We ran MACE-MPA-0 (machine-learned potential) on RhNi₂Mg₃ (space group No. 123) (remark: without LO-TO splitting) and found that its highest zone-center phonon is 284 cm⁻¹.

We ran HSE06+D3(BJ) on CdSnS₃ (space group No. 148) (remark: without LO-TO splitting) and found that its highest zone-center phonon is 365 cm⁻¹.

We ran r²SCAN on PdPbF₆ (space group No. 148) (remark: without LO-TO splitting) and found that its highest zone-center phonon is 560 cm⁻¹.

We ran r²SCAN on Na2MoO2S2 (space group C2/c) (remark: without LO-TO splitting) and found that its highest zone-center phonon is 901 cm⁻¹.

When Ba₂ZnO₃ (space group No. 36) is calculated with rigid-ion Morse (force field) (remark: doubtful; without LO-TO splitting), the highest zone-center phonon is 783 cm⁻¹.

When HfTe (space group No. 109) (+6.75% shear strain between [110] and [001]) is calculated with LDA+SOC (remark: without LO-TO splitting), the highest zone-center phonon is 198 cm⁻¹.

When NaLiH₄O₂BrI (space group No. 6) (at 2 GPa) is calculated with r2SCAN+D3(BJ) (remark: without LO-TO splitting), the highest zone-center phonon is 3537 cm⁻¹.

We ran r²SCAN on TaMo5 (space group Cmmm) (+2% biaxial strain in the (001) plane, other dimensions held) (remark: without LO-TO splitting) and found that its highest zone-center phonon is 260 cm⁻¹.

We ran r²SCAN on Pd₃AgCu₂ (space group No. 164) (+2.4% shear strain between [11-20] and [0001]) (remark: without LO-TO splitting) and found that its highest zone-center phonon is 245 cm⁻¹.

We ran r²SCAN on Cs4Au4Se2TeS (space group Imm2) (remark: without LO-TO splitting) and found that its highest zone-center phonon is 318 cm⁻¹.

When Ag₃GaP₂O₈ (space group No. 12) is calculated with r²SCAN (remark: without LO-TO splitting), the highest zone-center phonon is 1115 cm⁻¹.

We ran CHGNet 0.3.0 (machine-learned potential) on TiGaSi (space group No. 63) (+1.6% uniaxial strain along [010], other dimensions held) (remark: without LO-TO splitting) and found that its highest zone-center phonon is 354 cm⁻¹.

We ran SevenNet-l3i5 (machine-learned potential) on Sc₂HfN₃ (space group No. 139) (remark: without LO-TO splitting) and found that its highest zone-center phonon is 544 cm⁻¹.

We ran MACE-MPA-0 (machine-learned potential) on Ta2Mn2Ir3Rh (space group Fmmm) (remark: without LO-TO splitting) and found that its highest zone-center phonon is 230 cm⁻¹.

When Ba3Bi2 (space group P-3m1) is calculated with r²SCAN (remark: without LO-TO splitting), the highest zone-center phonon is 95 cm⁻¹.

When Ag₂CdZrTe₄ (space group No. 121) is calculated with GGA-PBEsol (remark: without LO-TO splitting), the highest zone-center phonon is 217 cm⁻¹.